First-principles data

r2SCAN with half a core hole run on a-GaZnO (Ga:Zn = 5:1), mean spectrum of 8 random O atoms, sample 7, generated by quenching, no defect introduced, smeared by 1 eV, energy axis anchored to the peak position measured for ZnO (remark: not checked against measurements; a learned potential made the glass) finished: σ_abs at the only O K-edge peak = 1.10 Mb
RPBE//rev-vdW-DF2 run on reaction MoCp2Cl2* → MoCp2Cl* + Cl* on Mo(110) precovered with 11.4 Si per nm², cell cross-section 1.75 nm^2 (remark: the surface itself rearranges; the reactant is unbound in this method, so this means little) finished: activation energy from the adsorbed reactant = 0.02 eV
r²SCAN run on In-Ga-Zn oxide (amorphous, 5:1:3 metal atomic ratio), O atom (bonded to 1 In and 3 Zn; 3.78 Å from the defect) at an O vacancy holding one H (charge -1; as H on metal; the missing O was bonded to 1 In, 1 Ga and 1 Zn; nearest metals Zn at 1.5 Å, In at 2.1 Å, Ga at 2.5 Å, Zn at 3.3 Å and Zn at 3.4 Å) (remark: not checked against measurements; a learned potential made the glass; it may ionize in a larger cell; metals trap two of the electrons, and in HSE06 such forms are almost never as stable as charge +1; without the cell's charged background, about 0.2 eV higher per unit of positive charge; with the core hole its sign may differ) finished: O 1s BE shift (initial state only) vs. mean O BE of the defect-free film = -0.18 eV, O 1s binding energy shift in the initial-state approximation, relative to the same atom without the defect = -0.21 eV
HSE06 run on cubic CaF2, zinc interstitial defect, at the energy minimum of the migration path (remark: a rival form or path lies close; not checked against measurements) finished: elastic dipole P at charge +2, Fermi level at the valence band maximum, with Pij = P δij (positive for expansion of the host) = 9.6 eV